Computed values

[transition-state theory on r2SCAN on r2SCAN+rVV10 geometries] HfO2 in the amorphous state, one H2 molecule (remark: not checked against measurements; a learned potential made the glass; for the intact gas, which may also react with the glass; uncertain by an order of magnitude or more; a real film may be far more permeable; in some cells the gas reacts beyond the saddle, or a lower path may be missing): 5-cell median of log₁₀ permeability at 25 °C in the dilute limit, with permeability in mol·m/(m²·s·Pa) = -51.4, 5-cell median of log₁₀ permeability at 200 °C in the dilute limit, with permeability in mol·m/(m²·s·Pa) = -37.5, 5-cell median of log₁₀ permeability at 400 °C in the dilute limit, with permeability in mol·m/(m²·s·Pa) = -30.5
[transition-state theory on r2SCAN on r2SCAN+rVV10 geometries] C96H54 model of a-C:H at 36 at% H, one Ar atom (remark: not checked against measurements; the glass is a bond-switching model; uncertain by an order of magnitude or more; a real film may be far more permeable): 5-cell median of log₁₀ permeability at 25 °C in the dilute limit, with permeability in mol·m/(m²·s·Pa) = -53.6, 5-cell median of log₁₀ permeability at 200 °C in the dilute limit, with permeability in mol·m/(m²·s·Pa) = -38.9, 5-cell median of log₁₀ permeability at 400 °C in the dilute limit, with permeability in mol·m/(m²·s·Pa) = -31.5
[transition-state theory on r2SCAN on r2SCAN+rVV10 geometries] amorphous Nb2O5, one He atom (remark: not checked against measurements; a learned potential made the glass; uncertain by an order of magnitude or more; a real film may be far more permeable): 5-cell median of log₁₀ permeability at 25 °C in the dilute limit, with permeability in mol·m/(m²·s·Pa) = -23.5, 5-cell median of log₁₀ permeability at 200 °C in the dilute limit, with permeability in mol·m/(m²·s·Pa) = -19.6, 5-cell median of log₁₀ permeability at 400 °C in the dilute limit, with permeability in mol·m/(m²·s·Pa) = -17.7
[transition-state theory on rev-vdW-DF2 on r2SCAN+rVV10 geometries] glassy SiO2 of low density, one Xe atom (remark: not checked against measurements; the glass is a bond-switching model; uncertain by an order of magnitude or more; a real film may be far more permeable; in some cells the top is approximate, as no saddle converged): 5-cell median of log₁₀ permeability at 200 °C in the dilute limit, with permeability in mol·m/(m²·s·Pa) = -19.7, 5-cell median of log₁₀ permeability at 400 °C in the dilute limit, with permeability in mol·m/(m²·s·Pa) = -18.0, 5-cell median of log₁₀ permeability at 900 °C in the dilute limit, with permeability in mol·m/(m²·s·Pa) = -16.3
[transition-state theory on r2SCAN+rVV10] borophosphosilicate glass (Si28B6P4O75, B:P:Si = 3:2:14), one CO2 molecule, at one cell's bottleneck, in a ring of 5 Si, 1 B, 1 P and 7 O atoms, centred 2.19 Å from the nearest atom of the undisturbed glass, closest contact O to B 2.41 Å (remark: not checked against measurements; the glass is a bond-switching model; uncertain by an order of magnitude or more; a real film may be far more permeable): log10(P in mol/m/s/Pa) for the given cell, dilute-gas regime, 200 °C = -21.1, log10(P in mol/m/s/Pa) for the given cell, dilute-gas regime, 400 °C = -19.5, log10(P in mol/m/s/Pa) for the given cell, dilute-gas regime, 900 °C = -17.8
[transition-state theory on r2SCAN+rVV10] Si32P4O74 model of phosphosilicate glass with one phosphorus atom per eight silicon atoms, one NO molecule, at one cell's bottleneck, in a ring of 9 Si, 1 P and 10 O atoms, centred 2.25 Å from the nearest atom of the undisturbed glass, closest contact N to O 2.37 Å (remark: not checked against measurements; the glass is a bond-switching model; the search can miss sites where the gas takes an electron or reacts; uncertain by an order of magnitude or more; a real film may be far more permeable): log10(P in mol/m/s/Pa) for the given cell, dilute-gas regime, 25 °C = -24.7, log10(P in mol/m/s/Pa) for the given cell, dilute-gas regime, 200 °C = -21.4, log10(P in mol/m/s/Pa) for the given cell, dilute-gas regime, 400 °C = -19.7, log10(P in mol/m/s/Pa) for the given cell, dilute-gas regime, 900 °C = -17.8
[transition-state theory on r2SCAN+rVV10] Ta2O5 in the amorphous state, one Ar atom (remark: not checked against measurements; a learned potential made the glass; uncertain by an order of magnitude or more; a real film may be far more permeable; in some cells one of the path's saddles is unconfirmed, so the barrier may be too low): 5-cell median of log₁₀ permeability at 25 °C in the dilute limit, with permeability in mol·m/(m²·s·Pa) = -69.7, 5-cell median of log₁₀ permeability at 200 °C in the dilute limit, with permeability in mol·m/(m²·s·Pa) = -49.2, 5-cell median of log₁₀ permeability at 400 °C in the dilute limit, with permeability in mol·m/(m²·s·Pa) = -38.9
[transition-state theory on r2SCAN+rVV10] GeS2 in the amorphous state, one H2 molecule, at one cell's bottleneck, centred 2.47 Å from the nearest atom of the undisturbed glass, closest contact H to S 2.48 Å (remark: not checked against measurements; a learned potential made the glass; uncertain by an order of magnitude or more; a real film may be far more permeable): log10(P in mol/m/s/Pa) for the given cell, dilute-gas regime, 25 °C = -17.0, log10(P in mol/m/s/Pa) for the given cell, dilute-gas regime, 200 °C = -15.3, log10(P in mol/m/s/Pa) for the given cell, dilute-gas regime, 400 °C = -14.4
[transition-state theory on r2SCAN+rVV10] Zr2Al2O7 in the amorphous state, one He atom (remark: not checked against measurements; a learned potential made the glass; uncertain by an order of magnitude or more; a real film may be far more permeable): 5-cell median of log₁₀ permeability at 25 °C in the dilute limit, with permeability in mol·m/(m²·s·Pa) = -47.7, 5-cell median of log₁₀ permeability at 200 °C in the dilute limit, with permeability in mol·m/(m²·s·Pa) = -35.1, 5-cell median of log₁₀ permeability at 400 °C in the dilute limit, with permeability in mol·m/(m²·s·Pa) = -28.7
[transition-state theory on PBE0-D3(BJ) on r2SCAN+rVV10 geometries] CH2-bridged OSG (SiCOH) with CH2 at 25% of the bridging sites (modeled as Si32C16O48H32), one H2 molecule (remark: not checked against measurements; the glass is a bond-switching model; uncertain by an order of magnitude or more; a real film may be far more permeable; in some cells the top is approximate, as no saddle converged): 5-cell median of log₁₀ permeability at 25 °C in the dilute limit, with permeability in mol·m/(m²·s·Pa) = -17.1, 5-cell median of log₁₀ permeability at 200 °C in the dilute limit, with permeability in mol·m/(m²·s·Pa) = -15.3, 5-cell median of log₁₀ permeability at 400 °C in the dilute limit, with permeability in mol·m/(m²·s·Pa) = -14.4
[transition-state theory on PBE0-D3(BJ) on r2SCAN+rVV10 geometries] hydrogenated a-SiCN containing 39 atom % H (Si36N22C28H54 supercell), one triplet O2 molecule (remark: not checked against measurements; the glass is a bond-switching model; the search can miss sites where the gas takes an electron or reacts; uncertain by an order of magnitude or more; a real film may be far more permeable): 5-cell median of log₁₀ permeability at 25 °C in the dilute limit, with permeability in mol·m/(m²·s·Pa) = -21.1, 5-cell median of log₁₀ permeability at 200 °C in the dilute limit, with permeability in mol·m/(m²·s·Pa) = -18.8, 5-cell median of log₁₀ permeability at 400 °C in the dilute limit, with permeability in mol·m/(m²·s·Pa) = -17.6
[transition-state theory on r2SCAN+rVV10] Si3N4 in the amorphous state, one Kr atom, at one cell's bottleneck, in a ring of 5 Si and 5 N atoms, centred 1.85 Å from the nearest atom of the undisturbed glass, closest contact Kr to Si 2.23 Å (remark: not checked against measurements; a learned potential made the glass; bonds of the glass change; a lower path may be missing; uncertain by an order of magnitude or more; a real film may be far more permeable): log10(P in mol/m/s/Pa) for the given cell, dilute-gas regime, 25 °C = -194.3, log10(P in mol/m/s/Pa) for the given cell, dilute-gas regime, 200 °C = -127.8, log10(P in mol/m/s/Pa) for the given cell, dilute-gas regime, 400 °C = -94.1, log10(P in mol/m/s/Pa) for the given cell, dilute-gas regime, 900 °C = -60.1
[transition-state theory on r2SCAN+rVV10] OSG (SiCOH) with two methyl groups per three Si atoms (modeled as Si27C18O45H54), one H2O molecule, at one cell's bottleneck, centred 1.61 Å from the nearest atom of the undisturbed glass, closest contact H to O 2.07 Å (remark: not checked against measurements; the glass is a bond-switching model; may hold only below about 10^5 Pa; a lower path may be missing; uncertain by an order of magnitude or more; a real film may be far more permeable): log10(P in mol/m/s/Pa) for the given cell, dilute-gas regime, 25 °C = -13.3
[transition-state theory on r2SCAN+rVV10] a-SiBCN containing 8 at.% H (Si28B24N54C8H10 cell), one Ar atom, at one cell's bottleneck, in a ring of 3 Si, 4 B, 1 C and 6 N atoms, centred 1.37 Å from the nearest atom of the undisturbed glass, closest contact Ar to H 2.17 Å (remark: not checked against measurements; the glass is a bond-switching model; may hold only below about 10^5 Pa; uncertain by an order of magnitude or more; a real film may be far more permeable): log10(P in mol/m/s/Pa) for the given cell, dilute-gas regime, 25 °C = -55.2
[transition-state theory on r2SCAN+rVV10] AlN in the amorphous state, one He atom (remark: not checked against measurements; a learned potential made the glass; uncertain by an order of magnitude or more; a real film may be far more permeable; in some cells counted from a lower form of the glass): 5-cell median of log₁₀ permeability at 25 °C in the dilute limit, with permeability in mol·m/(m²·s·Pa) = -55.7, 5-cell median of log₁₀ permeability at 200 °C in the dilute limit, with permeability in mol·m/(m²·s·Pa) = -40.1, 5-cell median of log₁₀ permeability at 400 °C in the dilute limit, with permeability in mol·m/(m²·s·Pa) = -32.2
[transition-state theory on r2SCAN+rVV10] OSG (SiCOH) with one methyl group per three Si atoms (modeled as Si30C10O55H30), one NO molecule, at one cell's bottleneck, centred 2.06 Å from the nearest atom of the undisturbed glass, closest contact N to H 2.42 Å (remark: not checked against measurements; the glass is a bond-switching model; the search can miss sites where the gas takes an electron or reacts; the gas only turns or shifts at the saddle; the top is approximate, as no saddle converged; uncertain by an order of magnitude or more; a real film may be far more permeable): log10(P in mol/m/s/Pa) for the given cell, dilute-gas regime, 25 °C = -18.7, log10(P in mol/m/s/Pa) for the given cell, dilute-gas regime, 200 °C = -17.4, log10(P in mol/m/s/Pa) for the given cell, dilute-gas regime, 400 °C = -16.6
[transition-state theory on r2SCAN+rVV10] threefold-coordinated (sp²) amorphous BN, one H2 molecule, at one cell's bottleneck, in a ring of 9 B and 9 N atoms, centred 2.15 Å from the nearest atom of the undisturbed glass, closest contact H to N 1.96 Å (remark: not checked against measurements; the glass is a bond-switching model; for the intact gas, which may also react with the glass; uncertain by an order of magnitude or more; a real film may be far more permeable): log10(P in mol/m/s/Pa) for the given cell, dilute-gas regime, 25 °C = -22.2, log10(P in mol/m/s/Pa) for the given cell, dilute-gas regime, 200 °C = -18.8, log10(P in mol/m/s/Pa) for the given cell, dilute-gas regime, 400 °C = -17.1
[transition-state theory on PBE0-D3(BJ) on r2SCAN+rVV10 geometries] OSG (SiCOH) with one methyl group per Si atom (modeled as Si22C22O33H66), one HF molecule (remark: not checked against measurements; the glass is a bond-switching model; uncertain by an order of magnitude or more; a real film may be far more permeable; in some cells a lower path may be missing, or one of the path's saddles is unconfirmed, so the barrier may be too low, or the top is approximate, as no saddle converged): 5-cell median of log₁₀ permeability at 200 °C in the dilute limit, with permeability in mol·m/(m²·s·Pa) = -14.1, 5-cell median of log₁₀ permeability at 400 °C in the dilute limit, with permeability in mol·m/(m²·s·Pa) = -14.3
[transition-state theory on r2SCAN on r2SCAN+rVV10 geometries] a-SiOCN containing 11 at.% H (Si40O40N18C10H14 cell), one Kr atom (remark: not checked against measurements; the glass is a bond-switching model; may hold only below about 10^4 Pa; uncertain by an order of magnitude or more; a real film may be far more permeable): 5-cell median of log₁₀ permeability at 25 °C in the dilute limit, with permeability in mol·m/(m²·s·Pa) = -45.2
[transition-state theory on rev-vdW-DF2 on r2SCAN+rVV10 geometries] fluorosilicate glass (SiOF) with 7% F (modelled as Si36F8O68), one triplet O2 molecule (remark: not checked against measurements; the glass is a bond-switching model; the search can miss sites where the gas takes an electron or reacts; uncertain by an order of magnitude or more; a real film may be far more permeable; in some cells the top is approximate, as no saddle converged): 5-cell median of log₁₀ permeability at 25 °C in the dilute limit, with permeability in mol·m/(m²·s·Pa) = -23.0, 5-cell median of log₁₀ permeability at 200 °C in the dilute limit, with permeability in mol·m/(m²·s·Pa) = -20.1, 5-cell median of log₁₀ permeability at 400 °C in the dilute limit, with permeability in mol·m/(m²·s·Pa) = -18.5, 5-cell median of log₁₀ permeability at 900 °C in the dilute limit, with permeability in mol·m/(m²·s·Pa) = -16.8
[transition-state theory on r2SCAN+rVV10] hydrogenated a-SiC containing 42 atom % H (Si40C44H60 supercell), one HF molecule, at one cell's bottleneck, centred 1.68 Å from the nearest atom of the undisturbed glass, closest contact H to H 1.30 Å (remark: not checked against measurements; the glass is a bond-switching model; uncertain by an order of magnitude or more; a real film may be far more permeable): log10(P in mol/m/s/Pa) for the given cell, dilute-gas regime, 200 °C = -18.6, log10(P in mol/m/s/Pa) for the given cell, dilute-gas regime, 400 °C = -17.5
[transition-state theory on rev-vdW-DF2 on r2SCAN+rVV10 geometries] BSG (Si30B8O72, B:Si = 4:15), one Ar atom (remark: not checked against measurements; the glass is a bond-switching model; may hold only below about 10^5 Pa; uncertain by an order of magnitude or more; a real film may be far more permeable): 5-cell median of log₁₀ permeability at 25 °C in the dilute limit, with permeability in mol·m/(m²·s·Pa) = -31.8
[transition-state theory on r2SCAN+rVV10] H-free a-SiO_xC_y with 9 at.% C (cell composition Si42C10O64), one He atom, at one cell's bottleneck, in a ring of 10 Si, 1 C and 9 O atoms, centred 2.34 Å from the nearest atom of the undisturbed glass, closest contact He to O 2.38 Å (remark: not checked against measurements; the glass is a bond-switching model; uncertain by an order of magnitude or more; a real film may be far more permeable): log10(P in mol/m/s/Pa) for the given cell, dilute-gas regime, 25 °C = -15.2, log10(P in mol/m/s/Pa) for the given cell, dilute-gas regime, 200 °C = -14.3, log10(P in mol/m/s/Pa) for the given cell, dilute-gas regime, 400 °C = -13.9, log10(P in mol/m/s/Pa) for the given cell, dilute-gas regime, 900 °C = -13.4
[transition-state theory on rev-vdW-DF2 on r2SCAN+rVV10 geometries] hydrogenated a-SiCN containing 21 atom % H (Si46N32C26H28 supercell), one HF molecule (remark: not checked against measurements; the glass is a bond-switching model; for the intact gas, which may also react with the glass; may be too low, as a cell with no path isn't counted; uncertain by an order of magnitude or more; a real film may be far more permeable; in some cells the gas reacts beyond the saddle, or one of the path's saddles is unconfirmed, so the barrier may be too low): 3-cell median of log₁₀ permeability at 200 °C in the dilute limit, with permeability in mol·m/(m²·s·Pa) = -20.5, 3-cell median of log₁₀ permeability at 400 °C in the dilute limit, with permeability in mol·m/(m²·s·Pa) = -18.7